Computed values

[HSE] Cr2InSc3O12 [Amm2, No. 38]: photon energy at which the absorption coefficient reaches 10 μm⁻¹ = 3.773 eV, R at 589 nm = 16.39 %, n(589 nm) = 2.361, absorption index k at 589 nm = 0.000, n(193 nm) = 2.132, absorption index k at 193 nm = 0.946
[HSE06+D3(BJ)] BiSb7O4S8 [I4mm, No. 107]: photon energy at which the absorption coefficient reaches 10 μm⁻¹ = 1.034 eV, R at 589 nm = 53.10 %, n(589 nm) = 4.187, absorption index k at 589 nm = 2.968, n(193 nm) = 1.535, absorption index k at 193 nm = 2.534
[MS-PBEl] Al2SeSTe [Cc]: photon energy at which the absorption coefficient reaches 10 μm⁻¹ = 3.308 eV, R at 589 nm = 19.28 %, n(589 nm) = 2.566, absorption index k at 589 nm = 0.000, n(193 nm) = 2.162, absorption index k at 193 nm = 2.004
[HSE] TiZrCu6Li2Te8 [F-43m, No. 216]: photon energy at which the absorption coefficient reaches 10 μm⁻¹ = 2.419 eV, R at 589 nm = 29.66 %, n(589 nm) = 3.392, absorption index k at 589 nm = 0.007, n(193 nm) = 1.943, absorption index k at 193 nm = 1.568
[r²SCAN] Au3AgCa2Si2S8 [P2, No. 3]: photon energy at which the absorption coefficient reaches 10 μm⁻¹ = 3.105 eV, R at 589 nm = 21.24 %, n(589 nm) = 2.710, absorption index k at 589 nm = 0.012, n(193 nm) = 2.185, absorption index k at 193 nm = 1.544
[LAK] B2CS [I-42d, No. 122]: photon energy at which the absorption coefficient reaches 10 μm⁻¹ = 4.524 eV, R at 589 nm = 21.71 %, n(589 nm) = 2.745, absorption index k at 589 nm = 0.000, n(193 nm) = 4.180, absorption index k at 193 nm = 1.068
[HSE06+D3(BJ)] Ga2Al2TeSeS2 [Cm, No. 8]: photon energy at which the absorption coefficient reaches 10 μm⁻¹ = 3.336 eV, R at 589 nm = 22.22 %, n(589 nm) = 2.784, absorption index k at 589 nm = 0.004, n(193 nm) = 2.356, absorption index k at 193 nm = 2.293
[PBEsol+D3] Al4CdAs4Se [Cm, No. 8]: photon energy at which the absorption coefficient reaches 10 μm⁻¹ = 2.492 eV, R at 589 nm = 33.86 %, n(589 nm) = 3.768, absorption index k at 589 nm = 0.234, n(193 nm) = 1.282, absorption index k at 193 nm = 2.442
[HSE] Bi3Rh4PS4 [R3, No. 146]: photon energy at which the absorption coefficient reaches 10 μm⁻¹ = 1.601 eV, R at 589 nm = 49.68 %, n(589 nm) = 4.808, absorption index k at 589 nm = 2.117, n(193 nm) = 1.685, absorption index k at 193 nm = 2.223
[N12-SX] AgCuLi10O8 [C2/m, No. 12]: photon energy at which the absorption coefficient reaches 10 μm⁻¹ = 3.497 eV, R at 589 nm = 11.88 %, n(589 nm) = 2.052, absorption index k at 589 nm = 0.000, n(193 nm) = 1.301, absorption index k at 193 nm = 0.882
[GGA-PBEsol] Zn2SnSiN4 [Pmn21]: photon energy at which the absorption coefficient reaches 10 μm⁻¹ = 3.203 eV, R at 589 nm = 20.57 %, n(589 nm) = 2.639, absorption index k at 589 nm = 0.218, n(193 nm) = 2.571, absorption index k at 193 nm = 1.228
[TASK] ordered Sn0.125Ge0.25Si0.625 [I-42m, No. 121]: photon energy at which the absorption coefficient reaches 10 μm⁻¹ = 2.671 eV, R at 589 nm = 34.91 %, n(589 nm) = 3.888, absorption index k at 589 nm = 0.033, n(193 nm) = 1.140, absorption index k at 193 nm = 2.819
[GGA-PBEsol] BiIr4Sb3Se4 [R3, No. 146]: photon energy at which the absorption coefficient reaches 10 μm⁻¹ = 1.532 eV, R at 589 nm = 53.18 %, n(589 nm) = 5.437, absorption index k at 589 nm = 2.240, n(193 nm) = 1.554, absorption index k at 193 nm = 2.479
[TPSSh] CdGeAsP [I2_12_12_1, No. 24]: photon energy at which the absorption coefficient reaches 10 μm⁻¹ = 2.062 eV, R at 589 nm = 41.07 %, n(589 nm) = 4.488, absorption index k at 589 nm = 0.589, n(193 nm) = 1.597, absorption index k at 193 nm = 2.523
[r²SCAN] Rb2Al2Se3S [P1]: photon energy at which the absorption coefficient reaches 10 μm⁻¹ = 4.450 eV, R at 589 nm = 12.31 %, n(589 nm) = 2.081, absorption index k at 589 nm = 0.000, n(193 nm) = 2.620, absorption index k at 193 nm = 1.506
[B1WC] Lu2W3O12 [C2/c]: photon energy at which the absorption coefficient reaches 10 μm⁻¹ = 5.321 eV, R at 589 nm = 12.80 %, n(589 nm) = 2.114, absorption index k at 589 nm = 0.000, n(193 nm) = 2.562, absorption index k at 193 nm = 1.088